Calculated properties

Task: estimate the PET-OMat-S (machine-learned potential) result for Pd₃Au₂Mg (space group Cmmm).
Answer: formation energy -0.37 eV per atom